Simulation summary

When the gas-phase oxidative addition Mo(CH2CHCHCH2)2 + SiH2Cl2 → Mo(CH2CHCHCH2)2(SiH2Cl)Cl is calculated with ωB97X-D3(BJ), the Hirshfeld (stockholder) charge of molybdenum in the product is 0.48 e.